{"formula": "m-ZrO₂", "case": "substitutional Zn on the Zr site (Zn(Zr)), charge state -2, free-carrier scattering neglected, defect concentration 1 × 10²⁰ cm⁻³", "xc": "PBEsol (partly with r²SCAN force constants) + T-matrix and Boltzmann transport", "remark": "the same calculation in r2SCAN missed its lab check on dopants that give free carriers; the host's anharmonic force constants fit less well than usual", "average mass-only phonon-defect scattering rate at 1.5 THz [ns⁻¹]": 0.042, "average mass-only phonon-defect scattering rate at 2 THz [ns⁻¹]": 0.14, "average mass-only phonon-defect scattering rate at 3 THz [ns⁻¹]": 0.94, "average mass-only phonon-defect scattering rate at 4 THz [ns⁻¹]": 3.1, "average mass-only phonon-defect scattering rate at 6 THz [ns⁻¹]": 10, "average mass-only phonon-defect scattering rate at 8 THz [ns⁻¹]": 12}
{"formula": "hexagonal GaN", "case": "substitutional Si on the N site (Si(N)), charge state -1, free-carrier scattering neglected, defect concentration 1 × 10²⁰ cm⁻³", "xc": "r²SCAN + T-matrix and Boltzmann transport", "remark": "this method missed its lab check on dopants that give free carriers; the change in the bonds probably reaches beyond the atoms calculated", "average mass-only phonon-defect scattering rate at 1 THz [ns⁻¹]": 0.0018, "average mass-only phonon-defect scattering rate at 1.5 THz [ns⁻¹]": 0.0092, "average mass-only phonon-defect scattering rate at 2 THz [ns⁻¹]": 0.029, "average mass-only phonon-defect scattering rate at 3 THz [ns⁻¹]": 0.16, "average mass-only phonon-defect scattering rate at 4 THz [ns⁻¹]": 0.66, "average mass-only phonon-defect scattering rate at 6 THz [ns⁻¹]": 0.84}
{"formula": "zincblende BN", "case": "substitutional Be on the B site (Be(B)), charge state -1, free-carrier scattering neglected, defect concentration 1 × 10²⁰ cm⁻³", "xc": "PBEsol (partly with r²SCAN force constants) + T-matrix and Boltzmann transport", "remark": "the same calculation in r2SCAN missed its lab check on dopants that give free carriers", "average mass-only phonon-defect scattering rate at 3 THz [ns⁻¹]": 0.00048, "average mass-only phonon-defect scattering rate at 4 THz [ns⁻¹]": 0.0015, "average mass-only phonon-defect scattering rate at 6 THz [ns⁻¹]": 0.0082, "average mass-only phonon-defect scattering rate at 8 THz [ns⁻¹]": 0.028, "average mass-only phonon-defect scattering rate at 12 THz [ns⁻¹]": 0.18, "average mass-only phonon-defect scattering rate at 16 THz [ns⁻¹]": 0.83}
{"formula": "zinc-blende InP", "sg": "F-43m", "case": "Be on In's site, charge -1, no free-carrier scattering, 1e20 defects/cm³", "xc": "HSE06 (partly with r²SCAN force constants) + T-matrix and Boltzmann transport", "remark": "the same calculation in r2SCAN missed its lab check on dopants that give free carriers", "average mass-only phonon-defect scattering rate at 0.5 THz [ns⁻¹]": 0.037, "average mass-only phonon-defect scattering rate at 1 THz [ns⁻¹]": 0.62, "average mass-only phonon-defect scattering rate at 1.5 THz [ns⁻¹]": 3.6, "average mass-only phonon-defect scattering rate at 2 THz [ns⁻¹]": 14, "average mass-only phonon-defect scattering rate at 3 THz [ns⁻¹]": 72}